near-interface O vacancy at SiO2 on fully relaxed Si0.25Ge0.75(001), 1.4 Å into the amorphous SiO2 from interface 1, total charge 0, reaction: Si-Si + H2 → Si-H + H-Si
functional: r2SCAN meta-GGA
remark: one path at one site in one model; the reactants have a lower arrangement; not checked against measurements
activation energy of the forward reaction: 2.55 eV

a-HfO2/a-SiO2 interface with a nearby oxygen vacancy, 0.6 Å into the amorphous HfO2 from interface 2, total charge 0, reaction: the O vacancy + H2 → 2 H on its cations
functional: HISS
remark: one path at one site in one model; not checked against measurements
activation energy of the forward reaction: 0.54 eV
backward barrier: 2.42 eV
reaction energy, ΔE: -1.88 eV

a regular Si-Si bond near the interface of SiO2 on Si0.75Ge0.25(001) strained to Si, 1.5 Å into the Si0.75Ge0.25 from interface 1, total charge 0, reaction: Si-Si + HF → Si-F + H-Si
functional: r2SCAN+rVV10
remark: one path at one site in one model; not checked against measurements
activation energy of the forward reaction: 0.11 eV
backward barrier: 1.80 eV
reaction energy, ΔE: -1.69 eV